Simulation summary

Within PBEsol on r2SCAN geometries, solute Rh atoms in cubic NiAl (Pm-3m) (element-rich limits at μ_i = μ_i(pure element) or where a vacancy formation energy reaches zero, other compounds neglected) (remark: the same calculation in r2SCAN missed its lab check) is found to have an equilibrium activation energy for diffusion by the Ni vacancy mechanism, relative to its most stable site (Ni-rich limit) of 4.17 eV and an equilibrium E_a for Ni-vacancy-assisted diffusion from the ground-state site, Al-rich of 3.05 eV.